Computed values

* amorphous InGaZnO4 with a low mass density of 4.75 g cm⁻³, O atom (bonded to 1 In, 1 Ga and 1 Zn; 3.20 Å from the defect) at interstitial H (charge -1; as H on metal; nearest metals Zn at 1.7 Å, In at 2.1 Å, Zn at 2.9 Å, In at 2.9 Å and Ga at 3.3 Å): LAK on r2SCAN geometries (remark: such values missed their lab check; a learned potential made the glass; usually not the lowest form at this charge) ¹⁷O C_Q 4.41 MHz